With GGA-PBE, we obtain for the (100) surface of LaCuSb2 in P4/nmm (8.8 Å film) a work function of 3.72 eV.

Calculations on a sheet of TiSnSe4 in C2/m (2 layers) with PBE+D3(BJ) yield a work function of 5.70 eV.

Calculations on the (010) surface of PtNiGeSi in Pmc21 (18.0 Å film) with revPBE yield a work function of 4.42 eV.

With GGA-PBE, we obtain for Cl-site Te (TeCl) in a sheet of AsClFe2 (25% Te) (remark: doubtful) a work function of 5.01 eV.

Calculations on a film with its surfaces parallel to the (100) planes of Ge4MnNb (about 8 Å thick ({001} on the underlying tetragonal axes), with Sn for the outermost Ge) with GGA-PBE yield a work function of 4.40 eV.

With RPBE, we obtain for the (10-10) surface of dhcp Co in P63/mmc (8.6 Å film) a work function of 4.66 eV. Measurements on Co (phase not stated) find a work function of 5 eV (clean surface in vacuum).

Calculations on a film with its surfaces parallel to the (100) planes of iridium ditelluride (about 10 Å thick) with r²SCAN yield a work function of 4.86 eV.

Calculations on the (11-20) surface of rhombohedral Bi in R-3m (9.2 Å film) with GGA-PBE yield a work function of 4.03 eV. As measured, Bi (R-3m) has a work function of 4.4 eV (average of many determinations).

Calculations on an Al6NiPt2Ru3(010) slab in No. 65 (19.2 Å film) with GGA-PBEsol yield a work function of 4.92 eV.

With r²SCAN, we obtain for the (100) surface of monoclinic CoGe in C2/m (5.7 Å film) a work function of 4.48 eV.

With r²SCAN, we obtain for an Ag2Pt3(001) slab in No. 12 (13.5 Å film) a work function of 4.37 eV.

With PBE+D3(BJ), we obtain for a film with its surfaces parallel to the (110) planes of copper (about 11 Å thick, with Ag for the outermost Cu) a work function of 4.15 eV.

Calculations on the (10-10) surface of hexagonal NiSe in P63/mmc (12.5 Å film) with LDA yield a work function of 5.25 eV.

Calculations on a nanosheet of 2H-lanthanum dibromide in No. 194 (2 layers) with LDA yield a work function of 4.31 eV.

With r²SCAN, we obtain for a rutile vanadium dioxide(100) slab in No. 136 (13.7 Å film) a work function of 6.06 eV. Measurements on VO2 (P21/c) find a work function of 4.81 eV.

With GGA-PBEsol, we obtain for a CoNiSi4(11-20) slab in No. 166 (7.6 Å film) a work function of 5.03 eV.

Calculations on an AlCo2Pt(100) slab in No. 139 (9.1 Å film) with LDA yield a work function of 5.02 eV.

Calculations on a sodium thallide(110) slab in No. 221 (8.1 Å film) with GGA-PBE yield a work function of 3.17 eV.

Calculations on a Co2HfSi2W(010) slab in No. 26 (14.1 Å film) with GGA-PBE yield a work function of 3.84 eV.

Calculations on the (10-10) surface of AlCu in R-3m (4.8 Å film) with AM05 yield a work function of 4.25 eV.

With GGA-PBEsol, we obtain for a film with its surfaces parallel to the (11-20) planes of C2HfNb (about 8 Å thick ({110} on the underlying cubic axes), with W for the outermost Nb) a work function of 3.91 eV.

Calculations on a film with its surfaces parallel to the (111) planes of silver (about 12 Å thick, with Cu for the outermost Ag) with PW91 (remark: doubtful) yield a work function of 4.33 eV.

Calculations on a NiRu(11-20) slab in No. 166 (5.2 Å film) with GGA-PBE yield a work function of 4.55 eV.

Calculations on a film with its surfaces parallel to the (0001) planes of tantalum digermanide (about 11 Å thick, with As for the outermost Ge) with GGA-PBEsol yield a work function of 4.38 eV.